Ga3IO8 in P2; optB86b-vdW; ρ_calc 6.13 g cm⁻³; energy relative to the most stable decomposition products 41 meV/atom
Ti3B20O6N20 in P1; DFT (r2SCAN); ρ_calc 2.53 g cm⁻³; energy relative to the most stable decomposition products 36 meV/atom; cohesive energy 6.82 eV/atom
CoPt3Cu2 in P4/mmm; DFT (r2SCAN); ρ_calc 15.88 g cm⁻³; energy relative to the most stable decomposition products 11 meV/atom; cohesive energy 5.09 eV/atom; density of states at the Fermi energy 0.60 per eV per atom
YInTe2 in P63/mmc; r2SCAN+rVV10; ρ_calc 5.71 g cm⁻³; cohesive energy 4.14 eV/atom
LaUPt2 in Pmmn; DFT (r2SCAN); ρ_calc 13.17 g cm⁻³; energy relative to the most stable decomposition products 5 meV/atom; cohesive energy 6.24 eV/atom; density of states at the Fermi energy 0.84 per eV per atom
vanadium(V) oxide in C2/m; r2SCAN+D4; ρ_calc 3.29 g cm⁻³; energy relative to the most stable decomposition products 55 meV/atom; vs experiment: V2O5 (rhombic, Pmmn): density 3.357 g/cm³ (291 K)
Nd2Zn2SbAsO2 in P2/m; hybrid DFT (HSE06); ρ_calc 6.70 g cm⁻³
V4InB4 in Immm; DFT (r2SCAN); ρ_calc 6.28 g cm⁻³; cohesive energy 5.84 eV/atom; density of states at the Fermi energy 0.385 per eV per atom
zinc arsenate in P21/c; DFT (r2SCAN); ρ_calc 4.58 g cm⁻³; energy relative to the most stable decomposition products 6 meV/atom; cohesive energy 4.05 eV/atom; vs experiment: Zn3(AsO4)2 (phase not stated): density 4.913 g/cm³ (288 K)
ThCo3 in R-3m; DFT (r2SCAN); ρ_calc 11.17 g cm⁻³; energy relative to the most stable decomposition products 52 meV/atom; cohesive energy 5.08 eV/atom; density of states at the Fermi energy 0.70 per eV per atom
KLa4AlTiTa4O20 in P-1; DFT (r2SCAN); ρ_calc 6.01 g cm⁻³; cohesive energy 7.02 eV/atom
Ba4Al6O13 in I-43m; DFT (r2SCAN); ρ_calc 3.77 g cm⁻³; energy relative to the most stable decomposition products 27 meV/atom; cohesive energy 6.16 eV/atom
Ca3BiI3 in P63/mmc; r2SCAN+rVV10; ρ_calc 4.41 g cm⁻³; cohesive energy 3.37 eV/atom
In3N in Pm-3m; hybrid DFT (HSE06); ρ_calc 5.61 g cm⁻³; energy relative to the most stable decomposition products 945 meV/atom
Li2CuGaAl2Ge6N12 in Pc; DFT (r2SCAN); ρ_calc 5.11 g cm⁻³; energy relative to the most stable decomposition products 21 meV/atom; cohesive energy 4.65 eV/atom
TlRuTeO6 in P-31c; DFT (r2SCAN); ρ_calc 6.07 g cm⁻³; energy relative to the most stable decomposition products 24 meV/atom; cohesive energy 4.11 eV/atom